* gaseous PMe2(NCO), name: (isocyanato)dimethylphosphine: CCSD(T)//ωB97X-D3(BJ) (remark: not checked against measurements) vertical ionization energy 9.01 eV, adiabatic ionization energy 8.28 eV
* gaseous SiCl3(OAc), name: (acetato)trichlorosilane: ωB97M-V//ωB97X-D3(BJ) (remark: not checked against measurements) vertical ionization energy 10.89 eV, adiabatic ionization energy 10.19 eV, adiabatic electron affinity 0.52 eV, anion vertical detachment energy 2.72 eV